We ran transition-state theory on ωB97M-V//r2SCAN+rVV10 on the reaction O-H* + MoO2Cl2 → O-MoO2Cl* + HCl at a full inhibitor layer of methanesulfonic acid (bound by MeSO3H + OH* → CH3SO3* + H2O; 3.4 per nm²), less one molecule per cell, on amorphous SiO2 with 4.1 OH per nm² (1.45 nm² cell, gas at 10 Pa) (remark: not checked against measurements; one patch of a glass that a learned potential made; the slab has a lower form; with estimated vibrations) and found that its Arrhenius activation energy of the reaction from the adsorbed state at 400 °C is 0.82 eV, its log10 of the forward rate constant from the adsorbed state (s⁻¹) at 400 °C is 5.5, its lg(k_rev/s⁻¹), T = 400 °C is 12.1 and its log10 of the reaction probability at 400 °C is -6.5.